Computed values

[GGA-PBEsol] Cr1 N2 Ta1 in Cm (remark: not the ground state): magnetic moment = 0.42 μB/atom